F6 Mo1 Rb2 (space group P-3m1, #164) was studied in hybrid DFT (HSE06), where its net magnetization equals 0.22 μ_B/atom. Within DFT (PBEsol), CrCo2Ge (space group Fm-3m) is found to have a net magnetization of 1.00 μ_B/atom. Within DFT (PBEsol), HfCoCu4 (space group F-43m) is found to have a net magnetization of 0.08 μ_B/atom. Al2 Co4 Mg1 Mn1 (space group Pmmm, #47) was studied in DFT (r2SCAN) (remark: doubtful), where its net magnetization equals 0.51 μ_B/atom. Fe1 La1 Se3 (space group Pnma, #62) (collinear AFM, moments changing sign from one (001) plane to the next) was studied in DFT (PBEsol), where its net magnetization equals 0.00 μ_B/atom. Within DFT-LDA, D03 Fe3Al (ε = +1.5% along [110], all other strain components zero) is found to have a net magnetization of 1.30 μ_B/atom. When unstrained Fe3Al (Fm-3m) is measured, the saturation moment per atom is 1.3 μB. Within DFT (r2SCAN), Cu1 Mn1 Sc4 Se8 (space group R3m, #160) is found to have a net magnetization of 0.29 μ_B/atom. Within MS0, Co3 Ni2 Pd2 (space group R3m, #160) is found to have a net magnetization of 1.10 μ_B/atom. Within DFT (r2SCAN), Pt5 Pu1 (space group R3m, #160) is found to have a net magnetization of 0.00 μ_B/atom. Within DFT-LDA, Ge3 Pu1 (space group Pm-3m, #221) (remark: not the ground state) is found to have a net magnetization of 1.17 μ_B/atom. Within DFT (r2SCAN), Co1 O6 Pd1 Sr1 (space group P-31m, #162) (uniaxially strained by +1% along [0001]) (remark: doubtful: a missing or small moment may come from starting with too little spin, or none) is found to have a net magnetization of 0.23 μ_B/atom. Within DFT (r2SCAN), Cr2Ga2SeS5 (space group Cm) (spins alternating (001) planes) is found to have a net magnetization of 0.00 μ_B/atom.